First-principles data

Crystal; Functional; Remark; Result
amorphous Hf53Al47 oxide; r²SCAN+rVV10; a learned potential made the glass; "density 7.025 g/cm³; Young's modulus 153 GPa; mean coordination of the cations 5.59; mean bond length 1.990 Å; formation energy -3.50 eV/atom"
amorphous iron-cobalt-tantalum-boron (49 at.% Fe, 27 at.% Co, 18 at.% Ta and 6 at.% B); r²SCAN; a learned potential made the glass; "density 10.28 g/cm³; mean coordination 12.5; mean bond length 2.607 Å; formation energy 0.0724 eV/atom"
amorphous Si62Mg29B9 oxide; r²SCAN+rVV10; a learned potential made the glass; "density 2.512 g/cm³; Young's modulus 73.6 GPa; mean coordination of the cations 4.16; mean bond length 1.749 Å; formation energy -2.93 eV/atom"
amorphous Si12Te88; r²SCAN+rVV10; a learned potential made the glass; "density 5.255 g/cm³; Young's modulus 17.9 GPa; mean coordination 2.42; mean bond length 2.719 Å; formation energy 0.0870 eV/atom"
amorphous silver-arsenic-sulfur (18 at.% Ag, 20 at.% As and 62 at.% S); r²SCAN+rVV10; a learned potential made the glass; "density 3.944 g/cm³; Young's modulus 23.7 GPa; mean coordination 3.07; mean bond length 2.409 Å; formation energy -0.0184 eV/atom"
amorphous W50B38Co7Ti5; r²SCAN; a learned potential made the glass; "density 14.33 g/cm³; mean coordination 11.3; mean bond length 2.558 Å; formation energy -0.0312 eV/atom"
amorphous Si₂₅.₂B₉.₈O₆₅; r²SCAN+rVV10; a learned potential made the glass; "density 2.117 g/cm³; Young's modulus 51.8 GPa; mean coordination of the cations 3.71; mean bond length 1.562 Å; formation energy -2.86 eV/atom"
amorphous Ti₂₁.₇Bi₇.₈La₆.₁O₆₄.₃; r²SCAN+rVV10; a learned potential made the glass; "density 5.770 g/cm³; Young's modulus 101 GPa; mean coordination of the cations 6.06; mean bond length 2.164 Å; formation energy -3.04 eV/atom"